Q: What does transition-state theory with Eckart tunneling on CCSD(T)//ωB97X-D3(BJ) give for the gas-phase reaction SiBrI3 + HI → SiI4 + HBr (remark: the same calculation in ωB97M-V missed its lab check on rates; its basis overbinds saddles with such heavy atoms, so the barrier is probably too low)?
A: The log10 of the rate constant in cm³ molecule⁻¹ s⁻¹ (100 °C, high-pressure limit) is -38.0, the log10 of the rate constant in cm³ molecule⁻¹ s⁻¹ (200 °C, high-pressure limit) is -32.8, the log10 of the rate constant in cm³ molecule⁻¹ s⁻¹ (300 °C, high-pressure limit) is -29.3 and the log10 of the rate constant in cm³ molecule⁻¹ s⁻¹ (400 °C, high-pressure limit) is -26.9.

Task: estimate the transition-state theory with Eckart tunneling on r2SCAN-D4//ωB97X-D3(BJ) result for the gas-phase protolysis Pt(MeCp)(CH3)3 + CH3SH → Pt(CH3S)(CH3)3 + MeCpH (MeCpH: 1-methylcyclopentadiene) (remark: the same calculation in ωB97M-V missed its lab check on rates; part of the path wasn't followed, so the barrier may be higher).
Answer: log10 of the rate constant in cm³ molecule⁻¹ s⁻¹ (100 °C, high-pressure limit) -17.6, log10 of the rate constant in cm³ molecule⁻¹ s⁻¹ (200 °C, high-pressure limit) -16.7, log10 of the rate constant in cm³ molecule⁻¹ s⁻¹ (300 °C, high-pressure limit) -16.4 and log10 of the rate constant in cm³ molecule⁻¹ s⁻¹ (400 °C, high-pressure limit) -16.1

Q: What does transition-state theory with Eckart tunneling on PW6B95-D3(BJ)//ωB97X-D3(BJ) (ωB97X-V for some structures) give for the gas-phase reaction RuH2(PF3)4 + HCl → RuHCl(PF3)4 + H2 (remark: the same calculation in ωB97M-V missed its lab check on rates)?
A: The log10 of the rate constant in cm³ molecule⁻¹ s⁻¹ (100 °C, high-pressure limit) is -34.3, the log10 of the rate constant in cm³ molecule⁻¹ s⁻¹ (200 °C, high-pressure limit) is -29.7, the log10 of the rate constant in cm³ molecule⁻¹ s⁻¹ (300 °C, high-pressure limit) is -26.7 and the log10 of the rate constant in cm³ molecule⁻¹ s⁻¹ (400 °C, high-pressure limit) is -24.6.

Task: estimate the transition-state theory with Eckart tunneling on r2SCAN-D4//ωB97X-D3(BJ) result for the gas-phase oxygen transfer NbCp(CO)3 + N2O → NbOCp(CO)3 + N2 (remark: the same calculation in ωB97M-V missed its lab check on rates; overstated, as the saddle lies below the reactants; a far lower saddle may exist).
Answer: log10 of the rate constant in cm³ molecule⁻¹ s⁻¹ (100 °C, high-pressure limit) -11.5, log10 of the rate constant in cm³ molecule⁻¹ s⁻¹ (200 °C, high-pressure limit) -11.9, log10 of the rate constant in cm³ molecule⁻¹ s⁻¹ (300 °C, high-pressure limit) -12.1 and log10 of the rate constant in cm³ molecule⁻¹ s⁻¹ (400 °C, high-pressure limit) -12.2

Task: estimate the transition-state theory with Eckart tunneling on CCSD(T)//ωB97X-D3(BJ) result for the gas-phase protolysis Ti(CH3)Cl3 + HI → Ti(CH3)Cl2I + HCl (remark: the same calculation in ωB97M-V missed its lab check on rates; its basis overbinds saddles with such heavy atoms, so the barrier is probably too low).
Answer: log10 of the rate constant in cm³ molecule⁻¹ s⁻¹ (100 °C, high-pressure limit) -21.0, log10 of the rate constant in cm³ molecule⁻¹ s⁻¹ (200 °C, high-pressure limit) -19.3, log10 of the rate constant in cm³ molecule⁻¹ s⁻¹ (300 °C, high-pressure limit) -18.1 and log10 of the rate constant in cm³ molecule⁻¹ s⁻¹ (400 °C, high-pressure limit) -17.3

Task: estimate the transition-state theory with Eckart tunneling on PW6B95-D3(BJ)//ωB97X-D3(BJ) result for the gas-phase abstraction Sc(Me-amd)Cp2 + CH3 → Sc(CH3NC(CH2)NCH3)Cp2 + CH4 (Me-amd: N,N'-dimethylacetamidinate) (remark: not checked against measurements).
Answer: log10 of the rate constant in cm³ molecule⁻¹ s⁻¹ (100 °C, high-pressure limit) -17.9, log10 of the rate constant in cm³ molecule⁻¹ s⁻¹ (200 °C, high-pressure limit) -17.3, log10 of the rate constant in cm³ molecule⁻¹ s⁻¹ (300 °C, high-pressure limit) -16.7 and log10 of the rate constant in cm³ molecule⁻¹ s⁻¹ (400 °C, high-pressure limit) -16.3

Task: estimate the transition-state theory with Eckart tunneling on PBE0-D3(BJ)//ωB97X-D3(BJ) result for the gas-phase reaction Ru(cyclo[CHCHCHCHN])(EtCp) + Si(NH2)4 → Ru(cyclo[CHCHCHCHN])(NH2) + Si(NH2)3(cyclo[C(CH2CH3)CHCHCHCH]) (second reactant: a molecular model of an amino group; surface modeled: silicon nitride) (remark: not checked against measurements).
Answer: log10 of the rate constant in cm³ molecule⁻¹ s⁻¹ (100 °C, high-pressure limit) -56.8, log10 of the rate constant in cm³ molecule⁻¹ s⁻¹ (200 °C, high-pressure limit) -46.4, log10 of the rate constant in cm³ molecule⁻¹ s⁻¹ (300 °C, high-pressure limit) -40.5 and log10 of the rate constant in cm³ molecule⁻¹ s⁻¹ (400 °C, high-pressure limit) -36.8

Task: estimate the transition-state theory with Eckart tunneling on ωB97M-V//ωB97X-D3(BJ) result for the gas-phase reaction SiHBr3 + H2 → SiH2Br2 + HBr (remark: this method missed its lab check on rates).
Answer: log10 of the rate constant in cm³ molecule⁻¹ s⁻¹ (100 °C, high-pressure limit) -43.4, log10 of the rate constant in cm³ molecule⁻¹ s⁻¹ (200 °C, high-pressure limit) -36.6, log10 of the rate constant in cm³ molecule⁻¹ s⁻¹ (300 °C, high-pressure limit) -32.2 and log10 of the rate constant in cm³ molecule⁻¹ s⁻¹ (400 °C, high-pressure limit) -29.1

Task: estimate the transition-state theory with Eckart tunneling on CCSD(T)//ωB97X-D3(BJ) result for the gas-phase reaction Sn(CH3)4 + CH3SH → Sn(CH3S)(CH3)3 + CH4 (remark: the same calculation in ωB97M-V missed its lab check on rates; its basis overbinds saddles with such heavy atoms, so the barrier is probably too low).
Answer: log10 of the rate constant in cm³ molecule⁻¹ s⁻¹ (100 °C, high-pressure limit) -36.2, log10 of the rate constant in cm³ molecule⁻¹ s⁻¹ (200 °C, high-pressure limit) -31.6, log10 of the rate constant in cm³ molecule⁻¹ s⁻¹ (300 °C, high-pressure limit) -28.5 and log10 of the rate constant in cm³ molecule⁻¹ s⁻¹ (400 °C, high-pressure limit) -26.3

Q: What does transition-state theory with Eckart tunneling on ωB97M-V//ωB97X-D3(BJ) give for the ligand-exchange pathway from NbI5 + SiH(CH3)3 to NbHI4 + SiI(CH3)3 in the gas phase (remark: not checked against measurements)?
A: The log10 of the rate constant in cm³ molecule⁻¹ s⁻¹ (100 °C, high-pressure limit) is -19.9, the log10 of the rate constant in cm³ molecule⁻¹ s⁻¹ (200 °C, high-pressure limit) is -19.1, the log10 of the rate constant in cm³ molecule⁻¹ s⁻¹ (300 °C, high-pressure limit) is -18.5 and the log10 of the rate constant in cm³ molecule⁻¹ s⁻¹ (400 °C, high-pressure limit) is -18.0.

Q: What does transition-state theory with Eckart tunneling on PBE0-D3(BJ)//ωB97X-D3(BJ) give for the gas-phase protolysis ScCp2Cl + HCOOH → Sc(HCOO)Cp2 + HCl (remark: the same calculation in ωB97M-V missed its lab check on rates; overstated, as the saddle lies below the reactants)?
A: The log10 of the rate constant in cm³ molecule⁻¹ s⁻¹ (100 °C, high-pressure limit) is -12.6, the log10 of the rate constant in cm³ molecule⁻¹ s⁻¹ (200 °C, high-pressure limit) is -13.2, the log10 of the rate constant in cm³ molecule⁻¹ s⁻¹ (300 °C, high-pressure limit) is -13.5 and the log10 of the rate constant in cm³ molecule⁻¹ s⁻¹ (400 °C, high-pressure limit) is -13.8.

Q: What does transition-state theory with Eckart tunneling on PW6B95-D3(BJ)//ωB97X-D3(BJ) give for the gas-phase oxidative addition Rh(EtCp)(CO) + H2O → RhH(EtCp)(OH)(CO) (remark: the same calculation in ωB97M-V missed its lab check on rates; may be far slower at low pressure)?
A: The log10 of the rate constant in cm³ molecule⁻¹ s⁻¹ (100 °C, high-pressure limit) is -17.1, the log10 of the rate constant in cm³ molecule⁻¹ s⁻¹ (200 °C, high-pressure limit) is -16.5, the log10 of the rate constant in cm³ molecule⁻¹ s⁻¹ (300 °C, high-pressure limit) is -16.0 and the log10 of the rate constant in cm³ molecule⁻¹ s⁻¹ (400 °C, high-pressure limit) is -15.7.